DFT-r2SCAN predicts that Mn2Ni4Zn2C (I4/mmm) has an average Bader charge of Mn of 0.71 e, an average Bader charge of Ni of -0.14 e, an average Bader charge of Zn of 0.18 e and an average Bader charge of C of -1.23 e.